Calculated properties

diamond-cubic Ge, N–vacancy pair by HSE06 → binding energy (positive if they attract) (N_Ge(+1) + v_Ge(-1) → N_Ge–v_Ge(0)) 1.71 eV, binding energy (positive if they attract) (N_Ge(0) + v_Ge(-1) → N_Ge–v_Ge(-1)) 1.86 eV, binding energy (positive if they attract) (N_Ge(0) + v_Ge(-2) → N_Ge–v_Ge(-2)) 1.77 eV, binding energy (positive if they attract) (N_Ge(-1) + v_Ge(-2) → N_Ge–v_Ge(-3)) 1.53 eV
α-quartz SiO<sub>2</sub>, interstitial O complexed with Ge on the Si site by r2SCAN → binding energy (positive if they attract) (Ge_Si(0) + O_i(0) → Ge_Si–O_i(0)) 0.07 eV
wurtzite ZnO (space group P6<sub>3</sub>mc), O monovacancy complexed with Li on the Zn site by PBE0 (remark: Li_Zn probably holds its hole too weakly here) → binding energy (positive if they attract) (Li_Zn(-1) + v_O(+2) → Li_Zn–v_O(+1)) 1.40 eV, binding energy (positive if they attract) (Li_Zn(-1) + v_O(0) → Li_Zn–v_O(-1)) 0.21 eV
monoclinic HfO2 (space group P21/c), Sc on Hf's site next to Sr on Hf's site by HSE06 (remark: the host may rearrange around Sc_Hf–Sr_Hf(0); the host may rearrange around Sr_Hf(+1)) → binding energy (positive if they attract) (Sc_Hf(-1) + Sr_Hf(+1) → Sc_Hf–Sr_Hf(0)) 0.95 eV
diamond cubic Si (space group Fd-3m), C interstitial complexed with Bi at a substitutional site by HSE06 → binding energy (positive if they attract) (Bi_Si(+1) + C_i(0) → Bi_Si–C_i(+1)) 0.44 eV
beta-Si<sub>3</sub>N<sub>4</sub>, Mg on the Si site complexed with Ge on the Si site by HSE06 (remark: Ge_Si–Mg_Si(-4) has rearranged away from the named sites; some electrons of Ge_Si–Mg_Si(-4) may be the host's own; Ge_Si–Mg_Si(-4) may not be converged) → binding energy (positive if they attract) (Ge_Si(-2) + Mg_Si(-2) → Ge_Si–Mg_Si(-4)) -1.33 eV
w-AlN, Ge on the Al site complexed with Ga on the Al site by HSE06 → binding energy (positive if they attract) (Fermi level at the valence band's top) 0.02 eV, binding energy (positive if they attract) (Fermi level at mid-gap) 0.02 eV, binding energy (positive if they attract) (Fermi level at the conduction band's bottom) 0.02 eV, binding energy (positive if they attract) (between neutral defects) 0.03 eV
MgO (space group Fm-3m), Na on Mg's site next to a vacancy of Mg by HSE06 → binding energy (positive if they attract) (Na_Mg(0) + v_Mg(+1) → Na_Mg–v_Mg(+1)) 0.77 eV, binding energy (positive if they attract) (Na_Mg(-1) + v_Mg(+1) → Na_Mg–v_Mg(0)) 0.74 eV, binding energy (positive if they attract) (Na_Mg(-1) + v_Mg(0) → Na_Mg–v_Mg(-1)) 0.42 eV, binding energy (positive if they attract) (Na_Mg(-1) + v_Mg(-1) → Na_Mg–v_Mg(-2)) -0.18 eV, binding energy (positive if they attract) (Na_Mg(-1) + v_Mg(-2) → Na_Mg–v_Mg(-3)) -0.88 eV
cubic InP (space group F-43m), P-on-In antisite complexed with a P-on-In antisite by HSE06 → binding energy (positive if they attract) (Fermi level at the valence band's top) -0.97 eV, binding energy (positive if they attract) (Fermi level at mid-gap) 0.38 eV, binding energy (positive if they attract) (Fermi level at the conduction band's bottom) 1.04 eV, binding energy (positive if they attract) (between neutral defects) 0.92 eV
hafnon (HfSiO<sub>4</sub>), H interstitial complexed with P on the Si site by r2SCAN (remark: the host may rearrange around P_Si–H_i(-6); some electrons of P_Si–H_i(-6) may be the host's own; P_Si–H_i(-6) may not be converged; some electrons of P_Si(-5) may be the host's own; P_Si(-5) may not be converged) → binding energy (positive if they attract) (P_Si(-5) + H_i(-1) → P_Si–H_i(-6)) -0.15 eV
HfZrO4 (space group Pc), Al on Hf's site next to Si on Hf's site, an ordered alloy by HSE06 (remark: the host may rearrange around Al_Hf–Si_Hf(+2); the host may rearrange around Al_Hf(+1)) → binding energy (positive if they attract) (Al_Hf(+1) + Si_Hf(+1) → Al_Hf–Si_Hf(+2)) 0.63 eV
alpha-Al2O3 (space group R-3c), C on O's site next to interstitial H by HSE06 → binding energy (positive if they attract) (between neutral defects) 4.88 eV